compound	symmetry	system	theory	remark	result
MoCu₂Al₆	P3̄m1	-	HSE06 hybrid DFT	-	N(E) within ~0.4 eV of E_F 0.298 states/eV per atom
Nb₂Al	I4/mcm	substitutional Zn impurity at the Al site, sublattice concentration 1/16	HSE12	-	N(E) within ~0.4 eV of E_F 0.455 states/eV per atom
HfTa₂Cr₈Al	P3m1	-	LAK	-	N(E) within ~0.4 eV of E_F 0.669 states/eV per atom
Cr₄BiSe₈	R3̄m	substitutional Fe impurity at the Cr site (site 1 of 2), sublattice concentration 1/8	r2SCAN meta-GGA	-	N(E) within ~0.4 eV of E_F 0.418 states/eV per atom; spin polarization ratio near the Fermi energy 39.55 %; total spin moment per cell 23.9 μ_B; maximum spin magnetic moment on a single atom 3.538 μ_B
BaPtZn	P6₃/mmc	substitutional In impurity at the Zn site, sublattice concentration 1/12	MS-B86bl	-	N(E) within ~0.4 eV of E_F 0.457 states/eV per atom
Fe₂Si	P3̄m1	substitutional Os impurity at the Fe site (next to 8 Fe), sublattice concentration 1/24	r2SCAN meta-GGA	doubtful	N(E) within ~0.4 eV of E_F 0.598 states/eV per atom; spin polarization ratio near the Fermi energy -29.62 %; total spin moment per cell 38.78 μ_B; maximum spin magnetic moment on a single atom 2.817 μ_B
Ta₂AlC MAX phase	-	-	SOGGA	-	N(E) within ~0.4 eV of E_F 0.319 states/eV per atom
Sr₃Au₉Ag₂	C2/m	neutral Ag-on-Au antisite (8-fold site), 28-atom supercell	r2SCAN meta-GGA	-	N(E) within ~0.4 eV of E_F 0.260 states/eV per atom
Nb₂V₂C₃	R3m	substitutional Ta impurity at the Nb site (6-fold site), sublattice concentration 1/8	r2SCAN meta-GGA	-	N(E) within ~0.4 eV of E_F 0.549 states/eV per atom
TiSnS₃Se	Imm2	substitutional Sb impurity at the Se site, sublattice concentration 1/6	DFT (PBEsol)	-	N(E) within ~0.4 eV of E_F 0.311 states/eV per atom
Pt4S3Se3Te2	P1	Sb substituting for Te (site 1 of 2), 1 in 4	HSE06+D3(BJ)	-	N(E) within ~0.4 eV of E_F 0.191 states/eV per atom
SnPt₃Se₈	P3̄m1	substitutional In impurity at the Pt site (site 1 of 2), sublattice concentration 1/9	optB88-vdW	-	N(E) within ~0.4 eV of E_F 0.193 states/eV per atom
HfMoCN	P31m	substitutional W impurity at the Mo site (3-fold site), sublattice concentration 1/9	HSE06 hybrid DFT	-	N(E) within ~0.4 eV of E_F 0.316 states/eV per atom
BaMg₂Ag₄Zn	R3̄m	substitutional Pt impurity at the Ag site (13-fold site), sublattice concentration 1/16	r2SCAN+SOC	-	N(E) within ~0.4 eV of E_F 0.403 states/eV per atom
Sr₂Pt₃Ga₄Sn	P4̄m2	-	r2SCAN+SOC	-	N(E) within ~0.4 eV of E_F 0.439 states/eV per atom
Sc₃Pd₂In₄	P6̄	neutral Pd-on-Sc antisite, 27-atom supercell	mBEEF	-	N(E) within ~0.4 eV of E_F 0.444 states/eV per atom